Computed values

Crystal & Space group & System & Functional & Specific surface energy [J m⁻²] \\
\hline
Hf3Ni2Si3 (hafnium nickel silicide) & Cmcm & (130) facet, nonmagnetic calculation & DFT-r2SCAN & 2.10 \\